Simulation summary

* Th₄OsRhTe₂ (space group P2/m): r²SCAN+rVV10 real part of the dielectric constant at a wavelength of 633 nm 6.9, imaginary part of the dielectric function at 633 nm 14
* Y₄Pt₃Cu (space group Pmm2): r²SCAN real part of the dielectric constant at a wavelength of 633 nm -2.0, imaginary part of the dielectric function at 633 nm 9.8
* Ta2MoTe6 (space group C2/m): r²SCAN+rVV10 real part of the dielectric constant at a wavelength of 633 nm 14, imaginary part of the dielectric function at 633 nm 8.9
* Y₃Rh₂Ga (space group P4/mmm): r²SCAN real part of the dielectric constant at a wavelength of 633 nm -3.6, imaginary part of the dielectric function at 633 nm 12
* Mg₄AuGe (space group P4/mmm): r²SCAN real part of the dielectric constant at a wavelength of 633 nm -2.4, imaginary part of the dielectric function at 633 nm 7.7
* MgPt₃Si (space group Cm): r²SCAN real part of the dielectric constant at a wavelength of 633 nm -3.6, imaginary part of the dielectric function at 633 nm 21
* SmPt₄In (space group F4̄3m): r²SCAN real part of the dielectric constant at a wavelength of 633 nm 7.6, imaginary part of the dielectric function at 633 nm 28
* HfNbAg₂Ge₄ (space group P4mm): r²SCAN real part of the dielectric constant at a wavelength of 633 nm 1.2, imaginary part of the dielectric function at 633 nm 30
* Ag₆Te₂Se (space group C2/m): r²SCAN real part of the dielectric constant at a wavelength of 633 nm 8.3, imaginary part of the dielectric function at 633 nm 8.9
* ZrTiPd2Cu2In2 (space group P-4m2): r²SCAN real part of the dielectric constant at a wavelength of 633 nm 2.5, imaginary part of the dielectric function at 633 nm 13
* LiNb2O5 (space group Cmcm): r²SCAN real part of the dielectric constant at a wavelength of 633 nm 1.1, imaginary part of the dielectric function at 633 nm 0.46
* VMnIr₆ (space group P4/mmm): r²SCAN real part of the dielectric constant at a wavelength of 633 nm -2.1, imaginary part of the dielectric function at 633 nm 47
* Hf₂V₂GeSi (space group P4mm): r²SCAN real part of the dielectric constant at a wavelength of 633 nm 1.2, imaginary part of the dielectric function at 633 nm 24
* La3Mg7Ag2 (space group R-3m): r²SCAN real part of the dielectric constant at a wavelength of 633 nm -12, imaginary part of the dielectric function at 633 nm 17
* Sc₃Ni₄As₄ (space group Immm): r²SCAN real part of the dielectric constant at a wavelength of 633 nm 3.3, imaginary part of the dielectric function at 633 nm 21
* TiFe4Pd (space group F-43m): r²SCAN real part of the dielectric constant at a wavelength of 633 nm -6.0, imaginary part of the dielectric function at 633 nm 26
* Sc5Mg4Hf (space group P4/mmm): r²SCAN real part of the dielectric constant at a wavelength of 633 nm -5.3, imaginary part of the dielectric function at 633 nm 15
* Mg₂Pd₂Si (space group C2/c): r²SCAN real part of the dielectric constant at a wavelength of 633 nm -5.6, imaginary part of the dielectric function at 633 nm 18
* Ba3Cu11 (space group Immm): r²SCAN real part of the dielectric constant at a wavelength of 633 nm -6.3, imaginary part of the dielectric function at 633 nm 13
* Hf₅NbRh₄ (space group P4/mmm): r²SCAN real part of the dielectric constant at a wavelength of 633 nm -5.3, imaginary part of the dielectric function at 633 nm 14
* hafnium digermanide (space group Cmcm): r²SCAN real part of the dielectric constant at a wavelength of 633 nm 5.6, imaginary part of the dielectric function at 633 nm 27
* Zr₃Ir₂PdZn₃ (space group P6̄2m): r²SCAN real part of the dielectric constant at a wavelength of 633 nm 4.0, imaginary part of the dielectric function at 633 nm 17
* BaIn₄F₁₂ (space group Im3̄m): r²SCAN real part of the dielectric constant at a wavelength of 633 nm -0.64, imaginary part of the dielectric function at 633 nm 0.15
* La₆Co₂Pt (space group P3̄1m): r²SCAN+rVV10 real part of the dielectric constant at a wavelength of 633 nm -3.4, imaginary part of the dielectric function at 633 nm 15
* BaPdZnSn₂ (space group P4/nmm): r²SCAN real part of the dielectric constant at a wavelength of 633 nm -4.9, imaginary part of the dielectric function at 633 nm 11
* Sr2AgIn5 (space group Cmcm): r²SCAN real part of the dielectric constant at a wavelength of 633 nm -5.8, imaginary part of the dielectric function at 633 nm 25
* MgGaSn (space group P1̄): r²SCAN real part of the dielectric constant at a wavelength of 633 nm -20, imaginary part of the dielectric function at 633 nm 25
* Ni₉GeAs₂ (space group P4/mmm): r²SCAN real part of the dielectric constant at a wavelength of 633 nm -15, imaginary part of the dielectric function at 633 nm 26
* Sr₂CoPdN (space group P4/mmm): r²SCAN real part of the dielectric constant at a wavelength of 633 nm 2.1, imaginary part of the dielectric function at 633 nm 17
* ordered CaIn₀.₅Al₀.₅ (space group P4/mmm): r²SCAN real part of the dielectric constant at a wavelength of 633 nm -8.3, imaginary part of the dielectric function at 633 nm 15
* Ru2InSi (space group P4/mmm): r²SCAN real part of the dielectric constant at a wavelength of 633 nm 7.8, imaginary part of the dielectric function at 633 nm 14
* PrNi₉Si₂ (space group I4₁/amd): r²SCAN real part of the dielectric constant at a wavelength of 633 nm -11, imaginary part of the dielectric function at 633 nm 24